Simulation summary

At the AM05 level, BST 50/50 (#123) (uniaxially strained by +0.8% along [001]) shows a volume of 12 Å^3/atom. According to r2SCAN meta-GGA, Sr2CuSbO6 (Fm-3m) (+2% uniaxial strain along [001]) has a magnetization M of 0.0 μB/atom. According to rev-vdW-DF2, Ge4S2SeTe (#6) (uniaxially strained by -1% along [100]) has a unit-cell edge length a of 4.408 angstrom, a lattice parameter b of 3.881 angstrom, a unit cell dimension c of 11.03 angstrom, a density ρ of 4.941 g cm⁻³, a mean nearest-neighbour distance of 2.505 angstrom and a d_min(Se–first shell) of 2.607 angstrom. According to MACE-MPA-0 (machine-learned potential), GePt8Si7 (#6) has a compression modulus of 187 GPa. According to SevenNet-0 (machine-learned potential), GeSi3Sn4 (#6) has a volume of 28 Å^3/atom. At the DFT-LDA level, MgZn2O3 (Cmc21) (+3% biaxial strain in the (001) plane) shows a mh* (harmonic average over directions) of 0.766 m_0. According to DFT (PBE), Cu6TeSe5 (P3m1) (+2% biaxial strain in the (0001) plane, other dimensions held) (remark: doubtful: the k-mesh, or the interpolation on it, may be too coarse) has a DOS near EF (about ±0.4 eV) of 0.383 states/eV per atom. According to HSEsol, Ge5SSeTe3 (#8) (uniaxially strained by +1% along [010]) has a computed bandgap energy of 0.9 eV.